{"compound": "VN (vanadium mononitride)", "space_group": "P6̄m2", "system": "rhenium at the vanadium position (Re(V)), chemical potentials bounded by the elemental phases or spontaneous vacancy formation, competing compounds not considered", "method": "RPBE on r2SCAN geometries", "remark": "not checked against measurements", "solution energy (V-rich, Re from bulk Re) [eV]": 2.04, "solution energy (N-rich, Re from bulk Re) [eV]": 0.10}
{"compound": "non-crystalline La₂Si₂O₇", "system": "one N2 molecule, lowest-energy interstitial site of one cell, centre 2.74 Å from the nearest pristine host atom, shortest contact with the host N···O 2.70 Å", "method": "PBE0-D3(BJ) on r2SCAN+rVV10 geometries", "remark": "not checked against measurements; a learned potential made the glass", "solution energy (from the free gas, negative if bound) [eV]": -0.16}
{"compound": "non-crystalline As₂Se₃", "system": "one CH4 molecule, lowest-energy interstitial site of one cell, centre 2.72 Å from the nearest pristine host atom, shortest contact with the host H···Se 3.02 Å", "method": "r2SCAN+rVV10", "remark": "not checked against measurements; a learned potential made the glass", "solution energy (from the free gas, negative if bound) [eV]": -0.26, "zero-point correction to the solution energy [eV]": 0.03}
{"compound": "TiB₂ (titanium diboride)", "space_group": "P6/mmm", "system": "calcium at the titanium position (Ca(Ti))", "method": "optB86b-vdW on r2SCAN geometries", "remark": "not checked against measurements; may not be converged with the cell's size", "solution energy (against bulk Ca and bulk Ti) [eV]": 3.81}
{"compound": "IrSi", "space_group": "Pnma", "system": "Mo on Si's site, rich limits set by the pure elements or spontaneous vacancies, ignoring other compounds", "method": "RPBE on r2SCAN geometries", "remark": "not checked against measurements", "solution energy (Ir-rich, Mo from bulk Mo) [eV]": 0.99, "solution energy (Si-rich, Mo from bulk Mo) [eV]": 2.31}
{"compound": "TiTaN₂ (titanium tantalum nitride)", "space_group": "I4₁/amd", "system": "manganese interstitial (Mnᵢ), ordered alloy", "method": "PBEsol on r2SCAN geometries", "remark": "not checked against measurements", "solution energy (against bulk Mn) [eV]": 5.89}
{"compound": "Ni₂Al₃ intermetallic", "space_group": "P3̄m1", "system": "antimony at the nickel position (Sb(Ni))", "method": "optB86b-vdW on r2SCAN geometries", "remark": "not checked against measurements; may not be converged with the cell's size", "solution energy (against bulk Sb and bulk Ni) [eV]": 3.51}
{"compound": "AuAl2", "space_group": "Fm-3m", "system": "P trapped at a vacancy of Au, P next to 8 Al, including the vacancy's formation, P taken from P2 gas, removed Au referred to the pure element", "method": "RPBE on rescaled r2SCAN geometries", "remark": "not checked against measurements", "solution energy (without zero-point energy) [eV]": 0.56, "solution energy (with zero-point energy from r2SCAN) [eV]": 0.57}
{"compound": "Ta4N5", "space_group": "I4/m", "system": "Cr on Ta's site, rich limits set by the pure elements or spontaneous vacancies, ignoring other compounds", "method": "optB86b-vdW on r2SCAN geometries", "remark": "not checked against measurements", "solution energy (Ta-rich, Cr from bulk Cr) [eV]": 1.87, "solution energy (N-rich, Cr from bulk Cr) [eV]": -0.69}
{"compound": "single interstitial Mo atom in a-GeSe", "system": "charge state 0, averaged over the lowest-energy site in each cell", "method": "r2SCAN+rVV10 on r2SCAN geometries", "remark": "not checked against measurements; a learned potential made the glass", "solution energy (against bulk Mo) [eV]": 0.34, "solution energy (against a free Mo atom) [eV]": -5.65}
{"compound": "Ti₂CN", "space_group": "I4₁/amd", "system": "indium at the titanium position (In(Ti)), ordered alloy", "method": "PBEsol on r2SCAN geometries", "remark": "not checked against measurements", "solution energy (against bulk In and bulk Ti) [eV]": 6.33}
{"compound": "TaN (tantalum mononitride)", "space_group": "P6̄2m", "system": "cobalt at the tantalum position (Co(Ta)), lowest-energy inequivalent site", "method": "PBEsol on r2SCAN geometries", "remark": "not checked against measurements; may not be converged with the cell's size", "solution energy (against bulk Co and bulk Ta) [eV]": 3.14}